Simulation summary

HfNbCS (space group P6̄m2, No. 187), Ta_Nb, substitution level 1/8
functional: r²SCAN
electronic density of states near the Fermi level (within about 0.4 eV): 0.329 states/eV per atom

PdCu₆ (space group R3̄m, No. 166), Pt_Cu (site 3 of 3), substitution level 1/24
functional: r²SCAN+SOC
electronic density of states near the Fermi level (within about 0.4 eV): 0.309 states/eV per atom

Sc₂Co₃Si (space group P6₃/mmc, No. 194), neutral Co_Sc, supercell size: 36 atoms
functional: r²SCAN+rVV10
electronic density of states near the Fermi level (within about 0.4 eV): 0.723 states/eV per atom
spin polarization near E_F: -34.20 %
net spin magnetization integrated over the cell: 16.53 μ_B
maximum local spin moment: 1.780 μ_B

ordered Ta₀.₅Nb₀.₅N (space group P3m1, No. 156), Ti_Nb (site 4 of 4), 8.33% Ti-doped
functional: r²SCAN+SOC
electronic density of states near the Fermi level (within about 0.4 eV): 0.209 states/eV per atom

NbWO₅ (space group P4/nmm, No. 129)
functional: r²SCAN+rVV10
electronic density of states near the Fermi level (within about 0.4 eV): 0.286 states/eV per atom

ordered Sn₀.₅Si₀.₁₂₅Ge₀.₃₇₅ (space group Pmm2, No. 25), neutral V_Sn (site 4 of 4), supercell size: 32 atoms
functional: r²SCAN
electronic density of states near the Fermi level (within about 0.4 eV): 0.206 states/eV per atom

Ti₆Al₇ (space group R3̄m, No. 166), Ga_Al (6-fold site), substitution level 1/28
functional: r²SCAN
electronic density of states near the Fermi level (within about 0.4 eV): 0.577 states/eV per atom

TaNb2AlB8 (space group P6/mmm), W substituting for Ta, 1 in 4
functional: HSE
electronic density of states near the Fermi level (within about 0.4 eV): 0.221 states/eV per atom

TiTaCo₂Al₄ (space group P4mm, No. 99), Zr_Ta, substitution level 1/4
functional: rev-vdW-DF2
electronic density of states near the Fermi level (within about 0.4 eV): 0.713 states/eV per atom

BaZn₃Ga (space group I4mm, No. 107), neutral V_Zn (4-fold site), supercell size: 25 atoms
functional: HSE
electronic density of states near the Fermi level (within about 0.4 eV): 0.452 states/eV per atom

AuCuIn2Sn4 (space group P3m1), neutral In-on-Sn antisite (next to 3 Cu), 32-atom cell
functional: DFT-LDA
electronic density of states near the Fermi level (within about 0.4 eV): 0.451 states/eV per atom

BaOsFeO₆ (space group P312, No. 149)
functional: r²SCAN
remark: doubtful: the run may have ended in a false, metastable or unconverged electronic or spin state
electronic density of states near the Fermi level (within about 0.4 eV): 0.378 states/eV per atom
spin polarization near E_F: -68.97 %
maximum local spin moment: 1.621 μ_B

Ni9Sn2Sb (space group I4/mmm)
functional: mBEEF
electronic density of states near the Fermi level (within about 0.4 eV): 0.864 states/eV per atom

TaW₂MoN₄ (space group P6̄m2, No. 187), C_N (next to 3 Mo and 3 W), substitution level 1/16
functional: rMS-RPBEl
electronic density of states near the Fermi level (within about 0.4 eV): 0.294 states/eV per atom

CaAgZn₄ (space group F4̄3m, No. 216), Zr_Ca, substitution level 1/4
functional: DFT-LDA
electronic density of states near the Fermi level (within about 0.4 eV): 0.442 states/eV per atom

MgHfAl2 (space group P4/mmm)
functional: r²SCAN+SOC
electronic density of states near the Fermi level (within about 0.4 eV): 0.309 states/eV per atom

EuGe2-type BaSi₂
functional: r²SCAN
electronic density of states near the Fermi level (within about 0.4 eV): 0.293 states/eV per atom

delafossite PdCoO₂, B_Co, substitution level 1/7
functional: GGA-PBEsol
electronic density of states near the Fermi level (within about 0.4 eV): 0.384 states/eV per atom

V₄Pd₄Ag₃Au (space group C2, No. 5)
functional: GGA-PBEsol
remark: doubtful
electronic density of states near the Fermi level (within about 0.4 eV): 0.826 states/eV per atom
maximum local spin moment: 0.858 μ_B
VPdAu–VPdAg mixing energy (C2/c endmembers as reference): -4.224 meV atom⁻¹

Y₃Zn₁₁ (space group C2/m, No. 12), neutral Oᵢ, supercell size: 28 atoms
functional: HSE
electronic density of states near the Fermi level (within about 0.4 eV): 0.313 states/eV per atom

CoGa₂ (space group Fddd, No. 70), Ni_Co, substitution level 1/12
functional: r²SCAN+rVV10
electronic density of states near the Fermi level (within about 0.4 eV): 0.538 states/eV per atom

Rh₇In (space group Fm3̄m, No. 225), neutral V_In, supercell size: 32 atoms
functional: HSE
electronic density of states near the Fermi level (within about 0.4 eV): 0.786 states/eV per atom

HfPt₃Se₅Te₃ (space group P3m1, No. 156)
functional: HISS
electronic density of states near the Fermi level (within about 0.4 eV): 0.171 states/eV per atom

ordered Sn₀.₅Ge₀.₂₅Si₀.₂₅ (space group P6₃mc, No. 186), neutral Ge_Si, supercell size: 32 atoms
functional: MGGAC
electronic density of states near the Fermi level (within about 0.4 eV): 0.119 states/eV per atom